[r²SCAN] Ni₃VTe₂S₂ (space group Cmm2): DOS at the Fermi level (SOC included) = 0.68 per eV per atom
[r²SCAN] Y₄Ni₃Ga₁₆ (space group P4/mmm): occupation n_4p per Ga atom = 2.1, occupied Ga 4p band center relative to the Fermi level = -3.81 eV
[r²SCAN+rVV10] PtAgBi₂ (space group P3̄m1): compression modulus = 86 GPa
[r²SCAN+rVV10] YbBr₃ (space group C2/m): in-plane conduction-band effective mass = 18 m_0, m*_DOS (electrons) = 8.5 m_0, effective conduction band density of states (300 K) = 6.2e+20 per cm³, energy separation to the next conduction band of the same spin = 4.27 eV, valence-band hole effective mass = 2.1 m_0, in-plane hole effective mass m*h,∥ = 1.7 m_0
[r²SCAN] SrRhGa2 (space group Cmcm): reflectivity for light of wavelength 450 nm = 39 %, reflectivity for light of wavelength 550 nm = 53 %, reflectivity for light of wavelength 633 nm = 67 %, reflectivity for light of wavelength 650 nm = 67 %
[HSE] PuZrH₄ (space group P4/mmm): calculated energy band gap = 0.00 eV
[r²SCAN] LaCoGe3 (space group I4mm): ε2 at 3 eV excluding the intraband (Drude) term = 17, ε2 at 5 eV excluding the intraband (Drude) term = 12
[HSE] Cs(HF)(H2PO4) (space group Pbca): calculated energy band gap = 7.48 eV
[r²SCAN+U] Mg₂NbMoO₆ (space group R3): me* (∥ ab) = 8.5 m_0, electron effective mass along c = 4.2 m_0
[r²SCAN] ScZrRhIr (space group F4̄3m): ε2 at 3 eV excluding the intraband (Drude) term = 9.1, ε2 at 5 eV excluding the intraband (Drude) term = 14
[r²SCAN] Hf₃Pt₂AuZn₃ (space group P6̄2m) (remark: metallic, and in good metals electrons carry most of the heat): K/G = 2.74, longitudinal speed of sound = 4.10 km s⁻¹, shear-wave speed cs = 2.03 km s⁻¹, mean sound velocity vm = 2.28 km s⁻¹, ΘD = 263 K, κ_min = 0.68 W/m-K
[r²SCAN] Pt₂CuGa₃ (space group R3̄c): ε2 at 0.5 eV excluding the intraband (Drude) term = 87, ε2 at 0.75 eV excluding the intraband (Drude) term = 33, ε2 at 1 eV excluding the intraband (Drude) term = 21, ε2 at 1.25 eV excluding the intraband (Drude) term = 23, ε2 at 1.5 eV excluding the intraband (Drude) term = 20, ε2 at 2 eV excluding the intraband (Drude) term = 13
[r²SCAN] MnRu5Al4 (space group P4/mmm): compression modulus = 218 GPa
[r²SCAN+rVV10] LaSc₂Te₄ (space group Cmcm): occupation n_5d per La atom = 1.9, occupation n_4f per La atom = 0.2, occupied La 4f band center relative to the Fermi level = -2.49 eV, occupation n_3d per Sc atom = 1.8, occupied Sc 3d band center relative to the Fermi level = -3.29 eV, occupation n_5s per Te atom = 1.7
[r²SCAN+U+rVV10] CoRh₂F₁₁ (space group Iba2): minimum Rh–F interatomic distance = 1.80 Å, minimum Co–F interatomic distance = 2.07 Å
[r²SCAN] NdRu₃B₂ (space group P6/mmm): ratio of absorption cross-section to particle volume for a small sphere suspended in water at wavelengths of 400 to 700 nm = 16 μm²/μm³, ratio of absorption cross-section to particle volume for a small sphere suspended in water at wavelengths of 700 to 1350 nm = 5.1 μm²/μm³